Simulation summary

rock-salt BaS in Fm-3m; PBE; relative permittivity εr (electronic contribution, averaged over directions): 4.757; vs observed: electronic permittivity = 4.5 (rock-salt)
Sn4S7Te in P3m1, (0001)-plane biaxial strain: +3%, cell clamped out of plane; PBE+D3(BJ); mean density of states in a window of roughly ±0.4 eV centred on EF: 0.147 states/eV per atom; strain-induced change in total energy: 17.38 meV atom⁻¹; average in-plane normal stress (+ tensile, − compressive): 3.790 GPa
In4GaN2As3 in R3m; PET-MAD-S 1.6 (machine-learned potential) (remark: without LO-TO splitting); highest-frequency Γ mode without LO–TO splitting: 579 cm⁻¹
RbLaS2 in R-3m, (0001)-plane biaxial strain: +2%, cell clamped out of plane; PBE; theoretical direct gap Eg,dir: 2.958 eV
SnSi4Ge5 in R3m, under biaxial strain of -2.25% in the (0001) plane; SCAN; mean density of states in a window of roughly ±0.2 eV centred on EF: 0.085 states/eV per atom
GeS in R3m; r2SCAN (remark: doubtful: it relaxed to a cell whose proportions differ from the given one's by over 8%; without LO-TO splitting); highest-frequency Γ mode without LO–TO splitting: 264 cm⁻¹
MnCoNi6 in P4/mmm, under biaxial strain of +1.6% in the (001) plane; PBE; mean density of states in a window of roughly ±0.2 eV centred on EF: 1.162 states/eV per atom; spin polarization near the Fermi level: -62.47 %; largest on-site spin moment: 3.206 μ_B
MnBiGaTe4, atomically thin sheet, at the lattice parameters of MnBiInTe4; PBE (remark: doubtful); work function Φ: 4.94 eV